First-principles data

DFT-PBEsol run on Si(110) with adsorbed H covering the rest of the surface, band of the bend of SiH bonded to three Si (8 modes per cell) beside the reacting site before the step GeCl4(g) → GeCl3* + Cl* (at two bonded surface atoms (bare Si and bare Si)), computational cell 1.3 nm² in area (remark: not checked against measurements; rough, from few k-points) finished: IR intensity per cell summed over both in-plane directions = 2200 km/mol
DFT-PBEsol run on Q³ α-cristobalite SiO₂(101) surface (4.9 SiOH nm⁻²), band of the bend of OH bonded to Si (mixed with the Si-O stretch of OH bonded to Si; motion of the slab's own bonds; one mode per cell) at the reacting site before the step O-H* + Si(nPr)Cl3 → O-SiCl3* + C3H8, computational cell 1.6 nm² in area (remark: not checked against measurements; rough, from few k-points) finished: IR intensity per cell summed over both in-plane directions = 110 km/mol